First-principles data

PBE+D3(BJ) predicts that Ag4Al3GaO4Se4 in R3m (remark: doubtful: the cell and its end members may not have kept one structure) has an E_mix (ref. AgAlOSe and AgGaOSe, both R3m) of 3.251 meV atom⁻¹.